LC-ωPBE-D3(BJ)/SMD//B3LYP-D4 run on cleavage of the Si–O bond in Si(OH)3-OH by aqueous H2PO4⁻, 3 additional explicit water molecules, 1 M etchant, associative mechanism (remark: this method missed its lab check; the change with temperature is unreliable) finished: per-bond log10 TST rate (rate in s⁻¹) for 1 M etchant at T = 80 °C = 3.2, per-bond log10 TST rate (rate in s⁻¹) for 1 M etchant at T = 160 °C = 3.3
ωB97M-V/C-PCM//B3LYP-D4 run on aqueous cleavage of the Si-O bond of Si(OH)2(O⁻)-OSiH3 (a cluster model of SiO2 in an alkali) by H3PO4, 3 additional explicit water molecules, 1 M etchant, associative mechanism (remark: this method missed its lab check; the change with temperature is unreliable) finished: per-bond log10 TST rate (rate in s⁻¹) for 1 M etchant at T = 80 °C = 2.4, per-bond log10 TST rate (rate in s⁻¹) for 1 M etchant at T = 160 °C = 4.1
ωB97M-V/C-PCM//B3LYP-D4 run on silicon–carbon bond cleavage by the F⁻ ion in water for SiC or SiCO modeled as the cluster Si(OH)3-CH2SiH3, no further explicit waters, etchant at 1 mol/L, associative path (remark: this method missed its lab check; the change with temperature is unreliable; B3LYP-D4 and ωB97M-V disagree, so the saddle may be misplaced; with so few waters the separated reactants lie too high, so the etchant seems too reactive) finished: per-bond log10 TST rate (rate in s⁻¹) for 1 M etchant at T = 80 °C = 0.4
r²SCAN-D4/SMD//B3LYP-D4 run on H3O⁺-assisted cleavage of the Si–O bond by H3PO4 in water for the Si(OH)2F-OSiH3 cluster model of SiO2, associative route in 1 M pre-associated etchant with 3 extra explicit solvent waters (remark: this method missed its lab check; the change with temperature is unreliable) finished: log10 k (Eyring, per bond, k in s⁻¹, 80 °C, 1 M preassociated etchant) = 2.7, log10 k (Eyring, per bond, k in s⁻¹, 160 °C, 1 M preassociated etchant) = 2.6
ωB97M-V/C-PCM//B3LYP-D4 run on neutral Ge–Si bond hydrolysis in GeH(GeH3)2–SiH3 (SiGe cluster model) in water, 3 additional explicit water molecules, pure water, direct pathway without an adduct (remark: this method missed its lab check; the change with temperature is unreliable; ωB97M-V's barriers for Ge and SiGe are far above those from measured etch rates) finished: base-10 logarithm of the per-bond Eyring rate (s⁻¹) in neat water at 80 °C = -20.7, base-10 logarithm of the per-bond Eyring rate (s⁻¹) in neat water at 160 °C = -15.8
r²SCAN-D4/SMD//B3LYP-D4 run on the aqueous cleavage of the Si-Ge bond of SiH(GeH3)(SiH3)-GeH3 (a cluster model of SiGe) by OH⁻, 3 further explicit waters, etchant at 1 mol/L, direct path with no adduct (remark: this method missed its lab check; the change with temperature is unreliable; ωB97M-V's barriers for Ge and SiGe are far above those from measured etch rates) finished: per-bond log10 TST rate (rate in s⁻¹) for 1 M etchant at T = 80 °C = 1.5
r²SCAN-D4/SMD//B3LYP-D4 run on the aqueous cleavage of the Si-N bond of Si(NH2)3-NHSiF3 (a cluster model of silicon nitride) by HF, 3 further explicit waters, etchant at 1 mol/L, associative path (remark: this method missed its lab check; the change with temperature is unreliable; probably overstates the barrier, as another protonated group would leave first; ωB97M-V's Si-N barriers are far below those from measured etch rates) finished: per-bond log10 TST rate (rate in s⁻¹) for 1 M etchant at T = 80 °C = 0.7
r²SCAN-D4/SMD//B3LYP-D4 run on the aqueous cleavage of the Hf-O bond of Hf(OH)3-OTi(OH)3 (a cluster model of doped or mixed HfO2) by HF, 3 further explicit waters, etchant at 1 mol/L, a path on which the metal first binds the new group (remark: this method missed its lab check; the change with temperature is unreliable; the metal has fewer neighbors than in many solids, so may react far more easily than its film; the metal may hold too few waters; ωB97M-V's barriers on metals are below measured ones; forms with a further bridge, which can be much lower, were left out) finished: per-bond log10 TST rate (rate in s⁻¹) for 1 M etchant at T = 80 °C = 3.3
DLPNO-CCSD(T)/CBS//B3LYP-D4 plus ωB97M-V/SMD solvation run on aqueous cleavage of the Si-Si bond of SiH(OSiH3)(SiH3)-SiH3 (a cluster model of silicon's native oxide) by F⁻, 3 additional explicit water molecules, 1 M etchant, associative mechanism (remark: this method missed its lab check; the change with temperature is unreliable; B3LYP-D4 and ωB97M-V disagree, so the saddle may be misplaced) finished: per-bond log10 TST rate (rate in s⁻¹) for 1 M etchant at T = 80 °C = -0.7
LC-ωPBE-D3(BJ)/SMD//B3LYP-D4 run on splitting of GeH2(SiH3)-SiH3 (model cluster for SiGe) at its Ge–Si bond by the OH⁻ anion together with the N(CH3)4⁺ cation in aqueous medium, 3 more waters included explicitly, 1 mol dm⁻³ etchant with its components already associated, proceeds directly with no adduct (remark: this method missed its lab check; the change with temperature is unreliable; ωB97M-V's barriers for Ge and SiGe are far above those from measured etch rates) finished: log10 k (Eyring, per bond, k in s⁻¹, 80 °C, 1 M preassociated etchant) = -6.8
DLPNO-CCSD(T)/CBS//B3LYP-D4 plus ωB97M-V/SMD solvation run on aqueous Si-O scission with HF as the etching species (Si(OSiH3)3-OH cluster for SiO2), 3 additional explicit water molecules, 1 M etchant, associative mechanism (remark: this method missed its lab check; the change with temperature is unreliable) finished: per-bond log10 TST rate (rate in s⁻¹) for 1 M etchant at T = 80 °C = 0.3
LC-ωPBE-D3(BJ)/SMD//B3LYP-D4 run on aqueous Al-O scission with HCl as the etching species (AlF2(H2O)-OAl(OH)2(H2O) cluster for Al2O3), microsolvated by 3 additional H2O, c(preassociated etchant) = 1 mol/L, entering ligand first adds to the metal center (remark: this method missed its lab check; the change with temperature is unreliable; the metal has fewer neighbors than in many solids, so may react far more easily than its film; the metal may hold too few waters; ωB97M-V's barriers on metals are below measured ones; forms with a further bridge, which can be much lower, were left out) finished: log10 k (Eyring, per bond, k in s⁻¹, 80 °C, 1 M preassociated etchant) = 6.1